Within rev-vdW-DF2, an ordered monolayer of the amine C18H39N (R-NH2 → RNH2*, R = octadecyl) on clean Co(0001) (3.81 × 10¹⁴ molecules/cm², 1 per cell) (remark: this kind of calculation missed its lab check; such tilts were far too large) is found to have an off-normal tilt of the molecular chains of 52 °. An ordered monolayer of the phosphonic acid C8H19O3P (R-PO(OH)2 → RPO3* + H2, R = octyl) on clean Cu(100) (3.94 × 10¹⁴ molecules/cm², 1 per cell) was studied in rev-vdW-DF2 (remark: this kind of calculation missed its lab check; such tilts were far too large), where its off-normal tilt of the molecular chains equals 43 °. Within rev-vdW-DF2, an ordered monolayer of the phosphonic acid C18H39O3P (R-PO(OH)2 → RPO3H* + ½ H2, R = octadecyl) on clean Au(111) (4.58 × 10¹⁴ molecules/cm², 1 per cell) (remark: this kind of calculation missed its lab check; such tilts were far too large; without the herringbone reconstruction) is found to have an off-normal tilt of the molecular chains of 38 °. An ordered monolayer of the silanetriol C6H8O3Si (O-H* + R-Si(OH)3 → O-Si(OH)2R* + H2O, R = phenyl) on β-Si3N4(0001) with 6.0 OH and 6.0 NH per nm² (2 molecules per nm², 1 per cell) was studied in rev-vdW-DF2 (remark: this kind of calculation missed its lab check; such tilts were far too large; the silanes aren't cross-linked), where its off-normal tilt of the molecular chains equals 59 °.